First-principles data

| formula | space group | system | functional | remark | result | experiment |
|---|---|---|---|---|---|---|
| Ca2AuNi2 | Immm | - | WC | - | DOS within ~0.2 eV of EF 0.514 states/eV per atom | - |
| CaScS2 | P4/mmm | - | LAK | - | DOS within ~0.2 eV of EF 0.381 states/eV per atom; mean Fermi speed 5.834 10⁵ m/s | - |
| HfScB4 | P6/mmm | - | AM05 | - | DOS within ~0.2 eV of EF 0.218 states/eV per atom | - |
| Ta3W2Nb | P4/mmm | - | LDA | - | DOS within ~0.2 eV of EF 0.953 states/eV per atom | - |
| Mo2SSe2Te | P3m1 | on the lattice of Hf2SSe2Te | r2SCAN+rVV10 | - | DOS within ~0.2 eV of EF 0.667 states/eV per atom; spin polarisation near the Fermi level 97.90 %; largest local spin magnetic moment μ_spin 1.947 μB | - |
| Zr3BN | R-3 | - | HISS | - | DOS within ~0.2 eV of EF 0.507 states/eV per atom | - |
| In2Al2PSb3 | R3m | (0001) in-plane biaxial strain of -3%, no out-of-plane cell relaxation | AM05 | - | DOS within ~0.2 eV of EF 0.056 states/eV per atom; strain energy 21.20 meV/atom; ⟨σ∥⟩ (tension positive) -4.055 GPa | - |
| Ta2NbWAg2 | Cmmm | - | optPBE-vdW | - | DOS within ~0.2 eV of EF 0.604 states/eV per atom | - |
| VWS2Te2 | P3m1 | - | r2SCAN+rVV10 | - | DOS within ~0.2 eV of EF 0.174 states/eV per atom; spin polarisation near the Fermi level 17.77 %; largest local spin magnetic moment μ_spin 1.022 μB | - |
| corundum-type V2O3 | R-3c | under biaxial strain of -3.6% in the (10-10) plane | LDA | - | DOS within ~0.2 eV of EF 0.770 states/eV per atom; spin polarisation near the Fermi level 53.76 %; largest local spin magnetic moment μ_spin 1.268 μB | unstrained V2O3 (R-3c): ordered moment = 1.2 μB (for V) |
| CaIr2Ge2 | I4/mmm | - | LDA | - | DOS within ~0.2 eV of EF 0.277 states/eV per atom | - |
| TaNbRu4Rh2 | P4/mmm | - | HSE | - | DOS within ~0.2 eV of EF 0.769 states/eV per atom | - |
| Ga2Sb | P63/mmc | -1.2% uniaxial strain along [0001] | LDA | doubtful | DOS within ~0.2 eV of EF 0.432 states/eV per atom | - |
| CaPdAgGa | R3m | cell parameters taken from CaPdCuGa | WC | - | DOS within ~0.2 eV of EF 0.476 states/eV per atom; mean Fermi speed 7.131 10⁵ m/s | - |
| HfRuN2 | Pmma | - | r2SCAN+SOC | - | DOS within ~0.2 eV of EF 0.423 states/eV per atom | - |
| ZrTiTe4 | C2/m | under uniaxial strain of +1.2% in the [100] direction | rev-vdW-DF2 | - | DOS within ~0.2 eV of EF 0.417 states/eV per atom | - |
| Ti2TaMo3 | Cmmm | +2% uniaxial strain along [100] | LDA | - | DOS within ~0.2 eV of EF 1.308 states/eV per atom; strain energy 2.006 meV/atom; stress along the uniaxial loading direction (positive for tension) 2.377 GPa | - |
| ZrWS4 | Cm | - | rVV10 | - | DOS within ~0.2 eV of EF 0.621 states/eV per atom; VRH shear modulus G 24.45 GPa; VRH-averaged elastic modulus E 62.91 GPa; Poisson's ratio (Voigt–Reuss–Hill average) 0.286 | - |
| Zr4CN2 | I4/mmm | - | optB86b-vdW | - | DOS within ~0.2 eV of EF 0.524 states/eV per atom | - |
| LaAu2Si2 | I4/mmm | - | MS0 | - | DOS within ~0.2 eV of EF 0.258 states/eV per atom | - |
| B2 NiMn | Pm-3m | - | r2SCAN+SOC | - | DOS within ~0.2 eV of EF 0.537 states/eV per atom; largest local spin magnetic moment μ_spin 3.854 μB; maximum absolute local orbital moment 0.047 μB | - |
| La3Sb2Te | P-3m1 | - | LDA | - | DOS within ~0.2 eV of EF 0.360 states/eV per atom | - |
| Hf2Ti2CN | Pm | - | WC | - | DOS within ~0.2 eV of EF 0.561 states/eV per atom | - |
| InSn | P4/mmm | - | LDA | - | DOS within ~0.2 eV of EF 0.506 states/eV per atom; mean Fermi speed 11.12 10⁵ m/s | - |